Calculated properties

hydroxylated (101) face of α-cristobalite SiO2 with 4.9 OH nm⁻² present as single silanols, band of the C-O stretch of CO bonded to Ru (the lower in wavenumber of 2 such; one mode per cell) at the reacting site after the step O-Ru(C5H5)(CO)2* + H2O → O-Ru(OH)(CO)2* + CpH (earlier: RuCpEt(CO)2 binds at O-H and loses Et as C2H6), computational cell 1.6 nm² in area
functional: rev-vdW-DF2
remark: such values missed their lab check in r2SCAN+rVV10; the product may have lower forms
band position (harmonic approximation): 2008 cm^-1